{"formula": "gaseous Hf(GeH3)(NMe2)3", "xc": "PBE0-D3(BJ)", "distance from the central Hf to the ligand Ge atom [Å]": 2.760, "distance from the central Hf to the ligand N atom [Å]": 2.009, "intrinsic atomic orbital charge on the central Hf [e]": 1.23, "Bader charge of the central Hf atom [e]": 2.26}